Calculated properties

When a C atom (bonded to 3 Si at 1.83 to 1.86 Å; 2.9 Å from the defect's centre; 0.8 Å into the 4H-SiC from the interface) at C on Si's site (charge +1; spin moment 1 μB; 2.3 Å into the 4H-SiC from the interface) in a stack of heterostructure of SiO₂ on 4H-SiC with (11̄00) substrate orientation is calculated with HSE06 hybrid DFT (remark: one small model of the interface), the IAO partial charge on C in the ground state is -0.89 e.